Computed values

amorphous Si3N4 surface with 4.3 NH2 nm⁻² and 4.3 NH nm⁻², reaction N-H* + HfCp(NMe2)3 → N-Hf(C5H5)(NMe2)2* + HNMe2 (HfCp(NMe2)3 = (cyclopentadienyl)tris(dimethylamido)hafnium) at a full inhibitor layer of 1,2,4-triazole (bound by triazole + NH2* → C2H2N3* + NH3; 3.4 per nm²), less one molecule per cell,, 1.16 nm² cell | HSE06-D3(BJ)//r²SCAN+rVV10 (remark: not checked against measurements; a lower path may exist; an unconfirmed saddle; its edge-sharing tetrahedra may be unusually reactive; one patch of a glass that a learned potential made; the slab has a lower form) | transition-state energy (relative to the separated reactants) 0.24 eV | activation barrier (from the adsorbed state) 1.48 eV | shift of the transition-state energy by the inhibitor (inhibited less uninhibited surface, each at its best site) 0.83 eV